Calculated properties

SrFe2S4 (space group I4/m); r²SCAN; magnetic moment 0.00 μB/atom
NiMn2VO6 (space group P-1); r2SCAN+rVV10; magnetic moment 0.00 μB/atom
GaVO3 (space group R-3); r²SCAN; magnetic moment 0.40 μB/atom
Bi3O3SF (space group P4/nmm); r2SCAN+rVV10; magnetic moment 0.00 μB/atom
Li2PtAs (space group F-43m); r²SCAN; magnetic moment 0.00 μB/atom
KPtSb (space group P213); r²SCAN; magnetic moment 0.00 μB/atom
W2Te3S (space group R3m); r2SCAN+rVV10; magnetic moment 0.00 μB/atom
PbSnS2 (space group R-3m); GGA-PBE; magnetic moment 0.00 μB/atom
FeHfO3 (space group Pnma); r2SCAN+U; magnetic moment 0.00 μB/atom
Cs3CuI2F3 (space group P-1); r²SCAN (remark: the magnetic order is undecided); magnetic moment 0.11 μB/atom
Rb2PdCl4 (space group P4/mmm); HSEsol; magnetic moment 0.00 μB/atom
Hf2VO5 (space group Cmcm); GGA-PBE; magnetic moment 0.00 μB/atom
RbTaF6 (space group R-3); r2SCAN+rVV10; magnetic moment 0.00 μB/atom
Cs3BaClF4 (space group I4/mcm); r²SCAN; magnetic moment 0.00 μB/atom
SrEuFe4P4 (space group P4/mmm); r²SCAN; magnetic moment 0.00 μB/atom
Ta2Os (space group I4/mcm); r²SCAN; magnetic moment 0.00 μB/atom
MnFeCrO4 (space group Imma); r2SCAN+U; magnetic moment 0.43 μB/atom [lab value: MnFeCrO4 (spinel, Fd-3m): saturation moment per atom 0.0357 μB]
KCoO2 (space group P41212); r2SCAN+rVV10; magnetic moment 0.00 μB/atom
ordered Cd0.5Zn0.5Cl2 (space group Pmn21); r2SCAN+rVV10; magnetic moment 0.00 μB/atom
MgCr2S4 (space group Fd-3m); GGA-PBE; magnetic moment 0.86 μB/atom
Rb2LiAlF6 (space group Fm-3m); HSE; magnetic moment 0.00 μB/atom
NdMnCo3B (space group P6/mmm); r²SCAN (remark: 4f moments left out); magnetic moment 0.00 μB/atom
Mg2ZnP2 (space group Cmc21); r²SCAN; magnetic moment 0.00 μB/atom
LiMn5O8 (space group I-4m2); r²SCAN; magnetic moment 0.34 μB/atom
monoclinic Mg2NiH4; r2SCAN+rVV10; magnetic moment 0.00 μB/atom
Ti3O (space group I4/mmm); r²SCAN; magnetic moment 0.00 μB/atom
Cr3GeO6 (space group R-3); r2SCAN+U; magnetic moment 0.00 μB/atom
CsBeCl3 (space group R-3c); r2SCAN+rVV10; magnetic moment 0.00 μB/atom
KLiCrO4 (space group P63); GGA-PBE; magnetic moment 0.00 μB/atom
Mn2Fe3Ti3O12 (space group P1); r2SCAN+U; magnetic moment 0.70 μB/atom
Lu2VRe2Si4 (space group P21/c); GGA-PBE; magnetic moment 0.00 μB/atom
CsGeIBr2 (space group P4mm); r2SCAN+rVV10; magnetic moment 0.00 μB/atom